r2SCAN predicts that orthorhombic CaPb₂Te₃ (space group Immm) has a volume of 34.3 Å³ per atom.
r2SCAN gives K2In3 (space group I4/mmm) a formation energy of -0.27 eV per atom.
PBEsol gives tetragonal Ag₂BeHfS₄ (space group I4̄2m) a formation energy of -0.75 eV per atom.
PBEsol+DMFT gives tetragonal Mn₂SSe (space group I4₁/amd) (on the lattice of Mg2SSe) a largest lasting moment of a d shell in the paramagnet of 4.516 μB and a largest instantaneous moment of a d shell of 4.558 μB.
LDA predicts that monoclinic Ag₂CdSe₃SiTe (space group Cm) (at 0.5 GPa) (remark: doubtful: the gap is so narrow that the bands may be crossed or inverted) has a theoretical band gap of 0.14 eV.
vdW-DF-cx predicts that CaLa2IrO6 (space group R-3) (on the lattice of CaLa2CoO6) has a density of states within about 0.2 eV of the Fermi level of 0.497 states/eV per atom, a spin polarisation near the Fermi level of -73.28 % and a largest spin moment on one atom of 0.557 μB.
PBEsol gives monoclinic Ag₂NaS₃SeV (space group Cm) (remark: without LO-TO splitting) a highest zone-center phonon of 430 cm⁻¹.
HSE06 gives monoclinic Al₃As₃Ga₅Sb₅ (space group Pm) (remark: doubtful: it includes the strain energy of another functional's geometry) a formation energy of -0.19 eV per atom.